Computed values

Sn3Se4TeS [Cm, monoclinic]
functional: vdW-DF3-opt2
remark: doubtful: the gap is so narrow that the bands may be inverted
mean electron mass: 0.25 m_e

ScSbTi4O11 [Cm, monoclinic]
functional: PBEsol
lowest optical phonon at the zone centre (negative if imaginary): -103.5 cm⁻¹
mean electronic relative permittivity: 6.364
long-wavelength refractive index (mean over directions): 2.523

TiRhPtAu [Pmmm, orthorhombic]
functional: PET-OMAD-S (machine-learned potential)
remark: without LO-TO splitting
top optical phonon: 205 cm-1

KTlGeCl5Br [Imm2, orthorhombic], on the lattice of RbTlGeCl5Br
functional: r2SCAN
remark: without LO-TO splitting
top optical phonon: 304 cm-1

TiNbGe [I4/mmm]
functional: r2SCAN
density of states within about 0.2 eV of the Fermi level: 0.544 states/eV per atom
Drude plasma energy (mean over directions): 4.291 eV
Drude plasma energy (in the basal plane): 4.575 eV
Drude plasma energy (along c): 3.658 eV
resistivity times mean free path, ρλ (mean over directions): 13.22 10⁻¹⁶ Ω m²
resistivity times mean free path, ρλ (in the basal plane): 12.25 10⁻¹⁶ Ω m²

LiTlZrF6 [P312, trigonal], +3% biaxial strain in the (0001) plane, other dimensions held
functional: r2SCAN
remark: without LO-TO splitting
top optical phonon: 564 cm-1

LiCaCoH6 [F-43m, cubic]
functional: MACE-MPA-0 (machine-learned potential)
bulk modulus: 51 GPa

Ag2Ga2GeO6 [C2/m, monoclinic]
functional: PBEsol
transverse speed of sound in a polycrystal: 2.445 km/s
elastic Debye temperature: 351.8 K

Ca2Sn2GeP [P4mm, tetragonal]
functional: HSE03
calculated band gap: 0.0 eV

GeSe (germanium selenide) [Cmcm, orthorhombic]
functional: HISS+SOC
remark: doubtful
calculated band gap: 0.2 eV
observed: GeSe (Pnma): band gap 1.08 eV (indirect)

Hf2ZrTiO8 [Cmm2, orthorhombic], -2.4% biaxial strain in the (001) plane
functional: r2SCAN
energy relative to the unstrained cell: 17.04 meV/atom
mean in-plane stress, positive in tension: -9.658 GPa

Ti2Pt [I4/mmm, tetragonal]
functional: PBEsol
remark: without LO-TO splitting
top optical phonon: 330 cm-1